Within GFN1-xTB (tight binding), the neutral C self-interstitial in Si2CGe [P-4m2] (simulation box of 32 atoms) is found to have a density of electronic states g(E) within roughly 0.4 eV on either side of the Fermi level of 0.155 states/eV per atom. Al4SnGeSi2O14 [Cm] was studied in MACE-MPA-0 (machine-learned potential), where its atomic volume equals 11.2 Å³/atom. A 2D sheet of AlIn4GaTe3Se3 was studied in HSE06@PBE, where its calculated band gap equals 2.18 eV. A 2D sheet of hexagonal gallium(II) telluride [P6_3/mmc] (1 monolayer) was studied in PBEsol+D3, where its ΔEf equals -0.24 eV atom⁻¹. Within SevenNet-l3i5 (machine-learned potential), the (110) surface plane of HfSnS4 [I4_1/a] (6.6 Å slab) is found to have an E_surf of 0.39 J/m². The (11-20) surface of GeSi3 [R3m] (7.8 Å film, hydrogen-capped) was studied in RPBE, where its E_vac − E_VBM equals 4.64 eV. Within GGA-PBEsol, P substituting for C in Ba2Ag2CS [P-6m2] (1 in 4) is found to have an a of 4.329 Å, a c-axis length of 8.783 Å, an average distance from the dopant site to its 3 nearest neighbors of 2.682 Å and a relative change in mean atomic volume of 2.713 %. Within r2SCAN+rVV10, a neutral Al vacancy (site 4 of 5) in GaAl5P3Sb3 [P1] (24-atom supercell, referenced to the pure elements) (remark: doubtful: it includes the strain energy of another functional's geometry) is found to have a formation enthalpy of 1.96 eV.